compound & symmetry & case & method & remark & result \\
\hline
Cl substituting for Si at the coincidence interface of C54 TiSi2(001) with Si-terminated 3C-SiC(111) & - & area per solute 0.59 nm², commensurate at 3:7 surface cells, twist angle of 10.7°, in-plane strains of 1.6% and 1% in SiC, lattice axes labelled a < b < c & GGA-PBEsol & the same calculation in r2SCAN missed its lab check; an idealized interface, with no sites tried inside the SiC; includes a transfer of charge that parted faces wouldn't have & ΔW_sep per solute atom (Rice-Wang), solute on the SiC fracture surface, negative for embrittlement -1.85 eV \\
an isolated pair of neutral H and Zn atoms & - & lowest electronic state found, relative to the separate atoms & scalar-relativistic PBE0 & not checked against measurements & interaction energy at a separation of 0.05 Å 5920.5 eV; interaction energy at a separation of 0.07 Å 3725.3 eV; interaction energy at a separation of 0.1 Å 2193.6 eV; interaction energy at a separation of 0.125 Å 1540.0 eV; interaction energy at a separation of 0.15 Å 1132.4 eV; interaction energy at a separation of 0.2 Å 660.1 eV \\
SiH2(NMe2)2 adsorbed on bare NiSi(010), in the setting Pnma, whose b is the shortest axis & - & coverage 0.89 per nm², intact & r²SCAN+rVV10 & the thin slab distorts; the surface is metastable, as it has a lower form & deformation energy of the surface 0.42 eV; distortion energy of the adsorbate, E_dist,ads 1.72 eV; interaction energy between the deformed adsorbate and the deformed surface -4.61 eV; change in nonlocal dispersion energy on adsorption -0.64 eV \\
H-covered Si(110) & - & reaction SiCl2(g) + H* → SiHCl2* (insertion in a surface bond) at a surface Si atom, 1.25 nm² slab cell & rev-vdW-DF2//r²SCAN+rVV10 & not checked against measurements & surface reaction barrier from the adsorbed reactant, E_act 0.70 eV; transition state energy with respect to the isolated reactants 0.21 eV; Ea,rev 1.82 eV; maximum uphill energy along the reaction pathway, from any state to any later one 0.70 eV \\
reaction CF₃NO⁺(g) → CF₃(g) + NO⁺(g) & - & parent molecule: trifluoronitrosomethane & ωB97M-V//ωB97X-D3(BJ) & not checked against measurements & E_diss at 0 K 1.23 eV \\
pair of neutral N and K atoms in vacuum & - & lab energies for N on stationary K, classical scattering off the repulsive wall of the lowest electronic state found & scalar-relativistic r²SCAN & not checked against measurements & Sn at 136 eV 107 eV Å²; Sn at 407 eV 186 eV Å²; Sn at 1358 eV 263 eV Å²; Sn at 4075 eV 310 eV Å² \\
initially bare amorphous InGaZnO4, after replacing 6.0 O per nm² by 2 Br each & - & removal of one surface atom as GaBr3(g), 1.16 nm² cell & rev-vdW-DF2//r²SCAN+rVV10 & not checked against measurements; a rebuilt layer, which a real surface needn't reach; an upper bound; one patch of a glass that a learned potential made & E_rem, lowest value among the sites found, any ligands sourced from the surface 2.31 eV \\
alpha-Al2O3 & R-3c & C on O's site next to interstitial H, charge 0, C1 symmetry, local vibrational mode: the 2nd highest of 2, a bend or wag of H across its bond to C & r²SCAN & - & harmonic frequency 1187 1/cm \\
reaction Ti(NH₂)₂(g) → Ti(NH₂)(g) + NH₂(g) & - & - & CCSD(T)//ωB97X-D3(BJ) & not checked against measurements & bond dissociation energy (BDE) at 0 K 4.21 eV \\
monoclinic zirconium dioxide & P2₁/c, no. 14 & Zn substitutional on Zr (Zn_Zr), q = -2 & GGA-PBEsol & - & separation between zinc and its 7th closest neighboring oxygen atom 2.52 Å; k_stretch(Zn–O) for the 7th nearest O -1.1 eV/Å² \\
Be and Hf co-doped wurtzite GaN (25% and 25% of cation sites, respectively) & - & no applied stress, one SQS realization with cell contents Ga₂₄Be₁₂Hf₁₂N₄₈, uniformly poled (one domain) & GGA-PBEsol & not checked against measurements & elastic constant C11 261 GPa; elastic constant C12 133 GPa; elastic constant C13 117 GPa; elastic constant C33 242 GPa; elastic constant C44 84 GPa \\
amorphous mixed oxide of indium, gallium and zinc in the atomic proportions 2:3:1 & - & O atom (neighbours Ga at 1.85 Å (which has 4 O), In at 2.09 Å (5 O), In at 2.17 Å (5 O); 2.74 Å from the defect) at an O vacancy holding one H (charge -1; as H on metal; the missing O was bonded to 2 In, 1 Ga and 1 Zn; nearest metals In at 1.5 Å, In at 1.8 Å, In at 2.6 Å, In at 2.8 Å and Ga at 3.4 Å) & r²SCAN ΔSCF & not checked against measurements; a learned potential made the glass; metals trap two of the electrons, and in HSE06 such forms are almost never as stable as charge +1; without the cell's charged background, about 0.2 eV higher per unit of positive charge & EB(O 1s) − ⟨EB(O 1s, defect-free film)⟩ 0.32 eV \\
4H-silicon carbide & - & complex of an As substitutional on Si and a C vacancy (As_Si–V_C), 4H polytype, charge +2, spin 1/2, on the hexagonal site of C and the hexagonal site of Si, about C3v symmetry, nucleus: As with 3 C at 1.95 Å, part of the defect and with the most spin & HSE & the isotropic part lacks core polarization; in a test radical the isotropic part was over 25% off the all-electron value & ⁷⁵As isotropic hfcc 1227 MHz; ⁷⁵As anisotropic HFCC (A∥ − A_iso)/2 91.1 MHz \\
P on the Mo site at the (112)[11̄0] symmetric tilt grain boundary in C11b MoSi₂ & - & solute at the most compressed Mo site of the GB, 1 atom per 0.82 nm² & r²SCAN & not checked against measurements; the solute relaxes over 1 Å off that site & solute segregation energy, referenced to a substitutional site in bulk MoSi₂ (negative values favour segregation) -2.07 eV \\
gas-phase dissociative ionization e⁻ + SeMe(NCO) → Se(NCO)⁺ + CH3 + 2 e⁻ & - & - & PBE0-D3(BJ)//ωB97X-D3(BJ) & not checked against measurements & reaction threshold energy from thermochemistry at 0 K 11.55 eV \\
gas-phase reaction GaMe2(iPr) → GaMe2 + iPr & - & - & r²SCAN-D4//PBE0-D3(BJ) & not checked against measurements & BDE_298 247.9 kJ/mol \\
F⁻-induced Si–Si bond scission in the silicon model cluster Si(SiH₃)₂F–SiH₃ in water & - & microsolvated by 3 extra waters, 1 mol/L etchant, associative route & LC-ωPBE-D3(BJ)/SMD//B3LYP-D4 & this method missed its lab check & Gibbs energy change ΔG for forming the prereaction complex from the separated reactants at 25 °C 30.8 kJ/mol; ΔG of the first intermediate (adduct) vs. separated reactants at 25 °C 14.3 kJ/mol; ΔG of the second intermediate vs. separated reactants (bond broken, new group bound to the center, 25 °C) 86.5 kJ/mol; ΔG(25 °C) for separated reactants → TS3 (H transfer accompanying Si–O formation) 95.3 kJ/mol; G_rel of the product complex (25 °C, reference: infinitely separated reactants) -69.3 kJ/mol \\
orthorhombic Sb2Se3 & Pnma & Na on Sb's site, on the 4c site with 6 Se neighbours at a mean 2.95 Å & DD-RSH-CAM & a further charge may be stable & highest thermodynamically stable charge state 0.00 e; lower end of the stable charge-state range -2 e \\
titanium disilicide (TiSi₂) & Fddd, no. 70 & one C atom captured by the Ti monovacancy, C coordinated by 4 Si, vacancy formation energy included, C from CH₄ releasing H₂, removed Ti referenced to elemental Ti & RPBE on rescaled r²SCAN geometries & not checked against measurements & heat of solution without zero-point correction 6.69 eV; solution energy including r2SCAN zero-point energy 6.14 eV \\
Pt(111) with 0.9 F per nm² on its terrace & - & etch step *PtF2 + *F → PtF3(g) (the Pt is an adatom, and takes F from the terrace), 1.07 nm² cell & rev-vdW-DF2//r²SCAN+rVV10 & not checked against measurements; its electronic state is in doubt; the open-shell product is less sure & E_rxn to the isolated products 3.02 eV; desorption energy (E_des) of the gas-phase product 3.40 eV \\
bare molybdenum(110) versus amorphous SiO₂, OH coverage 4.1 nm⁻² & - & initial uptake of tricarbonyl(trimethylenemethane)ruthenium after the inhibitor butanal (100 Pa; a full layer wherever it stays), partial pressure of the precursor: 10 Pa & transition-state theory on r²SCAN+rVV10 (no better than guessing on published processes) & this method missed its lab check on sticking probabilities; first steps on ideal surfaces, not a film's selectivity; one patch of a glass that a learned potential made; the reference surface relaxed to a lower form; the slab has a lower form; this approach missed its lab check on selectivity; uptake on Mo(110) may be too high & decadic logarithm of the uptake rate ratio r(Mo(110))/r(SiO₂) at 150 °C -31.0 \\
ordered In₀.₁₂₅Al₀.₈₇₅N & Cm, no. 8 & Bi substitutional on In (Bi_In), atomically ordered alloy & G0W0 from r²SCAN + r²SCAN relaxation energies & spin-orbit coupling matters here, and is left out; the host's gap may be too narrow; not converged with the cell's size; not checked against measurements & (+/2+) double donor level above the valence band 2.09 eV; (0/+) donor level above the valence band 2.87 eV \\
AlN with an amorphous structure & - & one H2 molecule, at one cell's limiting aperture, a ring window of 3 Al and 3 N atoms, centered 1.74 Å from the closest atom of the undeformed glass, nearest contact H–N 1.70 Å & r²SCAN+rVV10 & a learned potential made the glass; for the intact gas, which may also react with the glass & hop length 3.2 Å; largest net atomic displacement in the glass network on barrier crossing 0.2 Å; energy barrier for that single jump from its higher-energy side at coarser settings 2.25 eV; barrier height of that single hop above the lower of its two minima, at coarser numerical settings 2.28 eV \\
zinc blende AlN with Mg on 12.5% of the cation sites and Hf on 12.5% of the cation sites & - & stress-free, one quasi-random Al36Mg6Hf6N48 cell & r²SCAN+rVV10 & - & cell volume normalised by the number of cation sites 22.42 Å3 \\
amorphous In-Ga oxide (In:Ga = 1:2) & - & O atom (bonded to 1 In and 2 Ga; 3.76 Å from the defect) at an O vacancy holding two H (charge +2; as one H on metal and a hydroxyl; the missing O was bonded to 4 Ga; nearest metals Ga at 1.8 Å, Ga at 2.0 Å, Ga at 2.2 Å, Ga at 2.2 Å and Ga at 3.3 Å) & HSE06 on r²SCAN geometries & such values missed their lab check; a learned potential made the glass & ¹⁷O quadrupolar coupling constant C_Q 5.35 MHz \\
amorphous In-Ga-Zn oxide (In:Ga:Zn = 1:4:1) & - & Ga atom (bonded to 4 O; 3.24 Å from the defect) at interstitial H (charge -1; as H on metal; nearest metals Ga at 1.6 Å, Ga at 1.7 Å, Ga at 2.9 Å, Ga at 3.1 Å and Ga at 3.2 Å) & r²SCAN & not checked against measurements; a learned potential made the glass; usually not the lowest form at this charge; without the cell's charged background, about 0.2 eV higher per unit of positive charge; with the core hole its sign may differ & initial-state Ga 1s core-level binding energy shift relative to the Ga average in the defect-free film -0.56 eV; initial-state Ga 1s core-level binding energy shift relative to the same atom in the defect-free structure -0.28 eV \\
CuAl2 & I4/mcm & Fe on Cu's site & r²SCAN & not checked against measurements & Fe impurity formation energy, referenced to bulk Fe and bulk Cu 0.27 eV \\
Si–O bond-breaking reaction of the SiO₂ model cluster Si(OH)₃-OSiH₃ with HF and H₃PO₄ in water & - & 3 extra explicit H2O, [preassociated etchant] = 1 M, associative mechanism & LC-ωPBE-D3(BJ)/SMD//B3LYP-D4 & this method missed its lab check; in ωB97M-V/SMD it lies below a neighboring minimum, so is no barrier from that side & relative free energy of the second transition structure (H transfer) at 25 °C, with the sum of the isolated reactants set to zero 39.0 kJ/mol; free energy at 25 °C of the third activated complex (cleavage of the Si-O bond) with the separated reactants taken as zero 40.3 kJ/mol \\
oxygen interstitial near the interface between orthorhombic HfO₂(100) and amorphous SiO₂ & - & 1.3 Å into the amorphous SiO2 from interface 1, bonded to 1 O + 1 Si at charge 0, bonded to 1 Hf + 1 Si at charge -2 & HSE & one site in one model & total spin magnetic moment (q = -2) 0.00 μB; minimum bond length at the O atom (O–Si bond), charge state -2 1.592 Å; atomic charge of O in the intrinsic atomic orbital basis, charge state -2 -0.89 e \\
aqueous-phase scission of the silicon–carbon bond in Si(NH₂)₃-CH₂SiH₃ (a molecular model for SiCN) by the OH⁻ ion & - & microsolvated by 3 extra waters, 1 mol/L etchant, associative route & LC-ωPBE-D3(BJ)/SMD//B3LYP-D4 & this method missed its lab check; the change with temperature is unreliable & lg(k/s⁻¹) per bond from Eyring theory at 80 °C and c(etchant) = 1 mol/L -6.6 \\
non-crystalline Ga-Zn oxide of metal composition Ga:Zn = 1:5 & - & O atom (bonded to 1 Ga and 2 Zn; 2.64 Å from the defect) at interstitial H (charge -1; as H on metal; nearest metals Zn at 1.6 Å, Zn at 1.8 Å, Zn at 2.6 Å, Ga at 2.9 Å and Zn at 3.2 Å) & r²SCAN & such values missed their lab check; a learned potential made the glass; usually not the lowest form at this charge & ¹⁷O quadrupolar coupling constant C_Q 4.62 MHz; EFG tensor asymmetry 0.56 \\
amorphous mixed oxide of indium, gallium and zinc in the atomic proportions 2:2:1 & - & H atom (of a hydroxyl; nearest O at 0.986 and 1.67 Å; its O has In at 2.23 Å (which has 6 O), In at 2.25 Å (6 O)) at interstitial H (charge -1; as a hydroxyl; nearest metals Ga at 2.3 Å, In at 2.6 Å, In at 2.7 Å, Ga at 2.7 Å and In at 2.9 Å) & LAK on r²SCAN geometries & such values missed their lab check, which had only other elements; a learned potential made the glass; the structure isn't a minimum in HSE06; metals trap two of the electrons, and in HSE06 such forms are almost never as stable as charge +1 & ²H quadrupole coupling constant C_Q 0.217 MHz; EFG tensor asymmetry 0.05 \\